Computed values

With a learned potential, on a structure that it relaxed and DFT didn't, we obtain for CaPdO3 [Pnma] (partner: Pt(111)) an adhesion work with the platinum (111) surface predicted by a machine-learned interatomic potential on its own optimized geometry, without DFT optimization of 2.24 J/m2, a wetting ratio Wad/2γ with Pt(111) (ML potential at its own optimized geometry, not DFT-optimized) of 0.51 and a ML-potential excess energy per unit area of the interface with Pt(111) (relaxed with the same potential only, not with DFT) of 1.73 J/m2.

Calculations on SrNiO3 [Pnma] (partner: Pt(111)) with a learned potential, on a structure that it relaxed and DFT didn't yield an adhesion work with the platinum (111) surface predicted by a machine-learned interatomic potential on its own optimized geometry, without DFT optimization of 0.82 J/m2, a wetting ratio Wad/2γ with Pt(111) (ML potential at its own optimized geometry, not DFT-optimized) of 0.19 and a ML-potential excess energy per unit area of the interface with Pt(111) (relaxed with the same potential only, not with DFT) of 2.26 J/m2.